Simulation summary

MnRu2Co (Imm2) / DFT (PBE) / total magnetic moment per atom: 1.14 Bohr magnetons per atom
tetragonal Sr2NiMoO6 / hybrid DFT (HSE06) / total magnetic moment per atom: 0.20 Bohr magnetons per atom
Cu2CoSnS4 (Fmm2) / SCAN / total magnetic moment per atom: 0.00 Bohr magnetons per atom
Ba1 Mn1 Sb2 (I4/mmm), +0.75% uniaxial strain along [110] / DFT (PBE) / total magnetic moment per atom: 0.00 Bohr magnetons per atom
Bi1 Fe2 La1 O6 (R32), at 5 GPa / RPBE / total magnetic moment per atom: 0.62 Bohr magnetons per atom
Br1 P1 V2 (Amm2) / hybrid DFT (HSE06) / total magnetic moment per atom: 0.00 Bohr magnetons per atom
NiAg (P-6m2) / DFT-LDA (remark: doubtful) / total magnetic moment per atom: 0.06 Bohr magnetons per atom
CoPtCu (P3m1), -0.8% biaxial strain in the (0001) plane / DFT-LDA / total magnetic moment per atom: 0.60 Bohr magnetons per atom
Co1 Fe1 Pt2 (I-4m2), on the lattice of FeCoNi2 / DFT (PBE) / total magnetic moment per atom: 1.07 Bohr magnetons per atom
F3 Li1 Mn1 (P6322) / WC (remark: not the ground state) / total magnetic moment per atom: 1.00 Bohr magnetons per atom
C1 Cr1 N2 Ti2 (P-3m1) / PW91 / total magnetic moment per atom: 0.40 Bohr magnetons per atom
Fe4SnSi3 (R3), -0.5% uniaxial strain along [0001] / DFT (PBE) / total magnetic moment per atom: 0.51 Bohr magnetons per atom